LDA run on InGa3O6 (space group R3), +3% biaxial strain in the (0001) plane finished: directionally averaged hole effective mass (harmonic mean) = 1.786 m_0, elastic strain energy = 23.56 meV atom⁻¹, mean in-plane normal stress in the tension-positive convention = 12.32 GPa
r²SCAN run on Ge3C5 (space group P-43m, #215) finished: electron effective mass = 0.32 m_0
PET-OMat-S+D3(BJ) (machine-learned potential) run on MgZnSiGeO6 (space group R3), -3% biaxial strain in the (0001) plane finished: elastic strain energy = 27.17 meV atom⁻¹, mean in-plane normal stress in the tension-positive convention = -15.90 GPa
r²SCAN run on BaMoO2S (space group P4/mmm, #123) finished: density of states within about 0.2 eV of the Fermi energy = 0.444 states/eV per atom
PBE+D3 run on rubidium hexafluoroarsenate (space group R-3, #148), under uniaxial strain of -1.6% in the [0001] direction (remark: doubtful: this method may have relaxed the cell to another structure than the given one) finished: mean atomic volume = 16.2 Å3/atom
MACE-MPA-0 (machine-learned potential) run on SiWO5 (space group Pm, #6) finished: mean atomic volume = 14.1 Å3/atom
r²SCAN run on V3AsO7 (space group R3m) finished: net magnetization = 0.55 μ_B/atom
PET-MAD-S 1.6 (machine-learned potential) run on Y3SiF5 (space group P-62m) finished: minimum optical phonon frequency ω_min at the Γ point (imaginary modes negative) = 74.28 cm^-1
LDA run on Sr2SnTiO6 (space group P4/mmm), started as P4/mmm finished: calculated Eg (direct) = 2.287 eV
GGA-PBE run on CoNiZnSn (space group P4mm), +2.4% biaxial strain in the (001) plane finished: net magnetization = 0.17 μ_B/atom
PET-OMat-S (machine-learned potential) run on AgCrTe2 (space group R3m, #160) (remark: without LO-TO splitting) finished: highest phonon wavenumber at q = 0 (without LO–TO splitting) = 215 cm^-1
PBE+D3(BJ) run on NbSnS2Se2 (space group Cm, #8) finished: density of states within about 0.2 eV of the Fermi energy = 0.478 states/eV per atom
GGA-PBE run on 4H-silicon carbide (space group P63mc, #186), +4.5% biaxial strain parallel to (0001) finished: unit cell dimension a = 3.233 Å, c lattice constant = 10.05 Å, calculated density = 2.927 g/cm³, average nearest-neighbor distance = 1.908 Å, minimum distance from Si to its nearest neighbors = 1.904 Å, first-shell Si bond distance (max.) = 1.964 Å; vs measured: unstrained SiC (4H, P63mc): a = 3.081, c = 10.085 Å, density 3.2 g/cm³
PBE0@PBE run on Sb2SiO5 (space group Cmc21, #36) finished: calculated band-gap energy = 4.57 eV
r²SCAN run on SrZrFe4 (space group F-43m, #216), at 8 GPa finished: N(EF) = 0.903 states/eV per atom, spin polarization near the Fermi level = -69.06 %, largest single-site spin moment (m_max) = 2.427 μB
SCAN run on Li3AuO (space group Pm-3m, #221) finished: mean atomic volume = 12.2 Å3/atom
GGA-PBEsol run on tantalum diselenide, ultrathin sheet finished: density of states within about 0.2 eV of the Fermi energy = 0.810 states/eV per atom
SevenNet-l3i5 (machine-learned potential) run on TaPO (space group C2/m, #12) (remark: without LO-TO splitting) finished: highest phonon wavenumber at q = 0 (without LO–TO splitting) = 685 cm^-1
GGA-PBE run on InGaAlN3 (space group Imm2, #44), +3.6% biaxial strain parallel to (001) finished: directionally averaged hole effective mass (harmonic mean) = 0.327 m_0, elastic strain energy = 19.60 meV atom⁻¹, mean in-plane normal stress in the tension-positive convention = 6.578 GPa
GGA-PBEsol run on HfNbC2 (space group R-3m, #166) finished: density of states within about 0.2 eV of the Fermi energy = 0.315 states/eV per atom, average electron speed at the Fermi level = 6.393 10⁵ m/s
MACE-MPA-0 (machine-learned potential) run on BaCaHf2O6 (space group P4/mmm, #123) finished: mean atomic volume = 14.3 Å3/atom
HSE06 run on niobium oxytribromide (space group C2/m, #12) finished: calculated Eg (direct) = 2.372 eV
GGA-PBE run on Pb2GeSi5 (space group Cmm2, #35) finished: first-shell Ge bond distance (max.) = 2.695 Å
GGA-PBE run on Ho4Ni2InGe4 (space group C2/m, #12) finished: heat of formation = -0.78 eV per atom
r²SCAN run on LaRh2As2 (space group P4/nmm, #129), +1.5% biaxial strain parallel to (001) finished: mean atomic volume = 18.8 Å3/atom
PET-MAD-S 1.6 (machine-learned potential) run on Sn2CGe (space group R3m) (remark: without LO-TO splitting) finished: highest phonon wavenumber at q = 0 (without LO–TO splitting) = 559 cm^-1
PBE+D3(BJ) run on hcp Li (space group P63/mmc) finished: vt (polycrystal) = 3.168 km s⁻¹, θD from the mean sound velocity = 396.7 K; vs measured: Debye temperature 355 K (hcp, calorimetric); Li (Im-3m): transverse speed of sound 2820 m/s (at 12 MHz)
GGA-PBEsol run on IrCo5 (space group C2/m), +1.5% uniaxial strain along [100], other dimensions held finished: average nearest-neighbor distance = 2.450 Å, minimum distance from Ir to its nearest neighbors = 2.537 Å, first-shell Ir bond distance (max.) = 2.553 Å
LDA run on Zr2InSi (space group P63/mmc) finished: density of states within about 0.2 eV of the Fermi energy = 0.619 states/eV per atom
r2SCAN+D3(BJ) run on B2 cesium bromide finished: mean atomic volume = 39.4 Å3/atom
GFN1-xTB (tight binding) run on Ti3CN2 (space group P-3m1, #164) finished: arithmetic mean of the Voigt and Reuss shear moduli = 113.3 GPa, polycrystalline Young's modulus (Hill) = 294.7 GPa, second-order elastic constant C11 = 402.2 GPa, second-order elastic constant C12 = 169.0 GPa, second-order elastic constant C13 = 166.0 GPa, second-order elastic constant C33 = 402.9 GPa
GGA-PBE run on HfZrGeSnO8 (space group I-4, #82) finished: heat of formation = -2.54 eV per atom